{"formula": "Al2Ti", "sg": "Cmmm", "case": "off-center Cl on Ti's site, with the a axis shorter than b", "xc": "PBEsol + defect scattering theory", "remark": "not checked against measurements", "isotropic average of the dilute-limit defect resistivity per at.% [μΩ cm per at.%]": 55.5}